Computed values

* CrAg3Sc3Se8 [No. 166]: PET-OMat-S (machine-learned potential) C11 87.23 GPa, C12 38.31 GPa, C13 43.17 GPa, C33 65.01 GPa, C44 -3.97 GPa
* Ni10Mn [No. 12]: r²SCAN average DOS within approximately ±0.4 eV of the Fermi level 0.974 states/eV per atom, spin polarisation near the Fermi level -67.01 %, maximum site-projected spin moment 3.510 μ_B